Formula	Symmetry	Case	Theory	Remark	Result	expt.
CdO	Fm-3m	(110) surface, 6.6 Å film	r2SCAN+rVV10	doubtful: it includes the strain energy of another functional's geometry	γ_surf 1.67 J m⁻²	CdO (Fm-3m): mean surface energy = 0.5 J/m² (rough surface enthalpy from heat of dissolution of powder, heat of solution calorimetry)
YSc4N5	I4/m, no. 87	(001) surface, 9.1 Å film	DFT-r2SCAN	-	γ_surf 1.23 J m⁻²	-
Cr3AlO4Cl4	-	neutral O vacancy (next to 4 Cr) in a sheet, 24-atom cell	DFT-PBEsol	doubtful	ionization potential (IP) 5.51 eV	-
tetragonal BiOCl	P4/nmm, no. 129	freestanding sheet, 2 layers	HSE06@PBE	-	theoretical band gap 3.67 eV	bulk BiOCl (matlockite (PbFCl type), P4/nmm): band gap = 3.4 eV (approximate)
ordered Hf0.5Zr0.5As	P-6m2, no. 187	phosphorus dopant on an arsenic site (P(As)) (next to 6 Zr), 1 in 16	DFT-PBE	-	substitution energy -0.26 eV	-
SiO2	P6_322, no. 182	neutral oxygen vacancy (V(O)) (site 2 of 2), 36-atom cell	HSEsol	-	theoretical maximum gap around the Fermi energy 6.747 eV; theoretical E_gap (HOMO-LUMO) 6.747 eV	undoped SiO2 (phase not stated): band gap = 9.0 eV (300 K)
ordered Hf0.25Zr0.75S2	Pm, no. 6	tantalum dopant on a zirconium site (Ta(Zr)) (site 1 of 3), 1 in 6	DFT-PBEsol	-	a-axis length 6.475 Å; b lattice parameter 3.687 Å; unit-cell edge length c 9.668 Å; average bond length at the dopant site (7 nearest neighbors) 2.526 Å; change in average atomic volume -1.811 %	-
Sr4As2O	I4/mmm, no. 139	(100) surface, 7.2 Å film	DFT-PBEsol	-	γ_surf 0.85 J m⁻²	-